First-principles data

DFT (r2SCAN) gives ScMg2Ag (#63) a N_3d(E_F) of Sc in states/(eV·Sc atom) of 1.53 and a N_4d(E_F) of Ag in states/(eV·Ag atom) of 0.032.